First-principles data

- splitting of surface-bound SiH2I2 into adsorbed SiHI2 and one hydrogen adatom on the silicon-terminated (112) face of tetragonal MoSi2 precovered with 8.1 chlorine atoms per square nanometer, in-plane cell area 1.24 nm²: r²SCAN+rVV10//rev-vdW-DF2 (remark: the same calculation in rev-vdW-DF2 missed its lab check on clean surfaces' barriers; the surface itself rearranges; the layer has a lower arrangement that the search missed; the layer rearranges into a higher form than its reference, and a lower one may exist; may include a further rebuilding of the surface) intrinsic activation energy of the surface step, from the adsorbed reactant 2.38 eV
- (101) face of alpha-cristobalite SiO2 carrying 4.9 hydroxyls per square nanometre as single silanols, C atom (in C3H8O2V; bonded to 3 H and C; one of 2 alike) of the adsorbed product of the step O-VO(OiPr)2* → O-VHO(OiPr)* + Me2C=O (earlier: VO(OiPr)3 binds at O-H and loses OiPr as iPrOH), θ = 0.61 nm⁻²: r²SCAN+rVV10 (remark: the product may have lower forms) d(C–H) 1.09 Å, d(C–C) 1.51 Å, vertical offset Δz from the highest non-H atom of the pre-adsorption surface 1.4 Å
- amorphous In-Zn-O with In:Zn = 1:5, Zn atom (bonded to 4 O; 3.91 Å from the defect) at interstitial H (charge +1; as a hydroxyl; nearest metals Zn at 2.3 Å, Zn at 2.4 Å, Zn at 2.5 Å, Zn at 2.6 Å and Zn at 3.1 Å): r²SCAN (remark: not checked against measurements; a learned potential made the glass; without the cell's charged background, about 0.2 eV higher per unit of positive charge; with the core hole its sign may differ) initial-state ΔBE(Zn 1s) vs. the Zn mean in the defect-free film 0.06 eV, Zn 1s binding energy shift without final-state effects, relative to the same atom in the absence of the defect -0.04 eV
- cation–anion codoped Pca2₁ ZrO2 (Al on 6.25% of cation sites, H on 3.12% of anion sites), fully relaxed Zr30Al2O62H2 supercell, one special quasi-random structure: r²SCAN+rVV10 (remark: not checked against measurements) mean high-frequency relative permittivity 5.00
- W2C (P-31m), Cd_{C} center, most favorable crystallographically distinct site: r²SCAN Bader charge on Cd -0.09 e, magnetic moment on the Cd atom 0 Bohr magnetons, defect relaxation volume 14.7 Å3, closest Cd-W contact 2.48 Å, closest Cd-C contact 2.88 Å
- compressively strained SiO2/Si(001) (1.5% biaxial), Si atom (bonded to 4 O at 1.61 to 1.62 Å; bonded to the added O; 4.7 Å into the amorphous SiO2 from the interface) at interstitial O (charge -1; spin moment 1 μB; 4.1 Å into the amorphous SiO2 from the interface) in a stack: r²SCAN ΔSCF on HSE06 geometries (remark: atoms' shifts narrowly missed their lab check; one small model of the interface; the mean of any spin-split line; includes a wider rearrangement of the stack; atoms move off their sites; a lower structure may be missing; the frozen core made Si's shifts 12% too large in test molecules; includes this model's interface dipole; not converged with the cell's size) ΔE_B(Si 2p) referenced to the mean E_B inside the Si without the defect 3.88 eV
- the reaction RhH(CO)4* → Rh(CO)4* + H* on Rh(111): harmonic transition-state theory on rev-vdW-DF2 (remark: this method missed its lab check on barriers; a bond is so stretched that an adsorbate may be little more than its pieces; it probably has a faster way to split) log10 k_fwd (s⁻¹) at 200 °C 12.8, log10 k_fwd (s⁻¹) at 300 °C 12.8, log10 k_fwd (s⁻¹) at 400 °C 12.9
- Ti5Si3 (P63/mcm), B trapped at a vacancy of Ti, the lowest of the inequivalent Ti sites, B next to 1 Si and 8 Ti, one Si atom moved from its own site to a site of Ti: r²SCAN lowest of the three local vibrational mode energies of B (host atoms fixed) 43 meV, second-lowest of the three local vibrational mode energies of B (host atoms fixed) 48 meV, vibrational quantum hν of B in a rigid host (stiffest of three modes) 55 meV
- IrH(CO)4 + Zn(C2H5)2 → Ir(C2H5)(CO)4 + ZnH(C2H5) (gas-phase ligand exchange): ωB97M-V//ωB97X-D3(BJ) (remark: not checked against measurements) ΔH of reaction at 298 K 43.3 kJ/mol, Gibbs free energy change for the reaction at 100 °C and 1 bar 47.4 kJ/mol, Gibbs free energy change for the reaction at 200 °C and 1 bar 48.1 kJ/mol, Gibbs free energy change for the reaction at 300 °C and 1 bar 48.6 kJ/mol, Gibbs free energy change for the reaction at 400 °C and 1 bar 49.1 kJ/mol
- Al(C2H5)2Cl on Al/Cu-terminated η2-CuAl(001) (axis setting b < c < a): rev-vdW-DF2 d(Al–Cl) in the adsorbate 2.38 Å
- reaction Ru(chd)(CO)3* → Ru(CO)3* + chd* on Al-terminated RuAl(100) precovered with 4.3 C2H5 per nm², 1.61 nm² cell, chd: 1,3-cyclohexadiene: rev-vdW-DF2 (remark: this method missed its lab check on clean surfaces' barriers; any barrier to entering the layer is left out) transition-state energy referenced to the vapour-phase reactant 0.19 eV
- ScF3 in its bulk form (Pm-3m), etch reaction ScF3(s) + 2 Hacnac(g) → ScF(acnac)2(g) + 2 HF(g) (acnac = 4-iminopent-2-en-2-olate): ωB97M-V//r²SCAN+rVV10 (remark: only r2SCAN+rVV10 has a lab check's verdict) overall reaction energy, normalised to the number of atoms removed 3.03 eV
- zincite (ZnO), Fe_{i} center, defect charge +3, spin magnetic moment 5 μ_B: r²SCAN nearest-neighbor Fe–O distance 1.84 Å, bond-stretching force constant k between Fe and its nearest O neighbor 15.1 eV/Å², interatomic distance r(Fe–O) to the 2nd through 3rd closest O atoms 1.90 Å, Fe–O stretching force constant for the 2nd to 3rd nearest O atoms 10.4 eV/Å², separation between iron and its 4th closest neighboring oxygen atom 1.98 Å, spring constant along the line from iron to the 4th closest oxygen atom 6.3 eV/Å²
- pre-reaction complex of the gas-phase protolysis Hf(OH)2I2 + H2O → Hf(OH)3I + HI, singlet state: ωB97X-D3(BJ) relative entropy at 298 K and 1 bar (vs. separated reactants) -141.7 J/(mol K), sum of Hirshfeld charges on the atoms of the first reactant -0.18 e
- α-AlF3(01-12) at its fivefold site, reaction Al* + 3 F* + 2 CF3COOH(g) → Al vacancy + AlF(CF3COO)2(g) + 2 HF(g) at a top Al atom (originally bonded to 5 F), 1.92 nm² cell: HSE06-D3(BJ)//r²SCAN+rVV10 (remark: r2SCAN+rVV10 missed its lab check on which materials etch) overall reaction energy, normalised to the number of atoms removed 5.16 eV
- InP (F-43m), Mn_In at the (111) intrinsic stacking fault, in the q = -1 charge state: HSE06 on r²SCAN geometries (VASP) (remark: not checked against measurements; uncertain by about 0.005 eV from the potential step across the fault) dopant segregation energy at the site closest to the fault plane, taken from the side of the polar fault with the lower dopant energy, negative values meaning segregation is favored 0.015 eV, minimum segregation energy over sites near the planar fault, for the side of the polar fault on which the defect has the lower energy, negative if bound to the fault -0.003 eV
- 2×1-reconstructed Si0.5Ge0.5(100) with one H on each dimer atom, modified by H-to-Cl replacement at 6.5 per nm², recoil ejection of GeCl from the surface, COM kick to GeCl along the outward normal, 3 Ge-Si bonds to slab, group's Ge at depth 2.09 Å from topmost atom, A_cell = 1.22 nm², T = 0 K: r²SCAN molecular dynamics (remark: not checked against measurements) estimated residual outward kinetic energy of GeCl after escape, for a recoil energy of 7.902 eV 0.06 eV
- the gas-phase abstraction Ti(CH3CH(CH3)O)4 + H → Ti(CH3CH(CH2)O)(CH3CH(CH3)O)3 + H2: PBE0-D3(BJ)//ωB97X-D3(BJ) (remark: the same calculation in ωB97M-V missed its lab check on activation energies) activation enthalpy at 298 K relative to the separated reactants on the doublet surface 26.1 kJ/mol
- an As dangling bond (backed by two Ga and one Al) with added SH near the interface of Al2O3 on As-terminated GaAs(001), 1.0 Å into the GaAs from interface 2, the lower As-terminated (001) face of GaAs against Al2O3: HSE (remark: one site in one model; the passivant also bonds to other atoms) M_tot (spin) for charge state 0 0.00 Bohr magnetons
- V_O–2H complex near the interface of a-HfO2 on a-SiO2, 2.0 Å from interface 1 on the amorphous HfO2 side: HSE (remark: one site in one model; the passivant doesn't stay bonded at the defect; the defect moves or rebonds away from this site) M_tot (spin) for charge state +3 1 Bohr magnetons, largest local magnetic moment by Hirshfeld analysis, on Hf, charge state +3 0.35 Bohr magnetons
- Sc on the Ga site at the 180° domain boundary on the (11-20) plane in wurtzite GaN, armchair inversion domain boundary, charge state 0, one defect per 114 Å² of wall area: r²SCAN+rVV10 smallest Sc bond length, most stable domain-wall configuration 2.02 Å, Sc Bader charge at the energetically favoured wall site 1.89 e, minimum Sc bond length in the lower-energy domain 2.05 Å, net Bader charge of Sc in the lower-energy domain 1.90 e
- gas-phase protolysis Ru(C2H5)Cp(CO)2 + CH3OH → Ru(CH3O)Cp(CO)2 + C2H6: r²SCAN-D4//ωB97X-D3(BJ) (remark: the same calculation in ωB97M-V missed its lab check on activation energies; part of the path wasn't followed, so the barrier may be higher) enthalpy of the singlet transition state for step 1 of 2 relative to the separated reactants at 298 K 143.2 kJ/mol
- bare Cu(100), ordered monolayer of the carboxylic acid C13H23F3O2 (R-COOH → RCOO* + ½ H2, R = 12,12,12-trifluorododecyl): r²SCAN+rVV10 on rev-vdW-DF2 geometries (remark: this kind of calculation missed its lab check) most stable coverage by energy per molecule (among 3.16, 3.94 and 4.51) 3.94 molecules/nm²
- Ga on Hf's site near the interface of amorphous HfO2 on amorphous In3GaZn2O8, 5.8 Å into the amorphous HfO2 from interface 1, at a site bonded to 6 O: HSE (remark: one site in one model; involves a charge at which the stack's own anions bond to each other; this method missed its lab check) effective electron correlation energy, U_eff, of the defect in charge state 0 -1.07 eV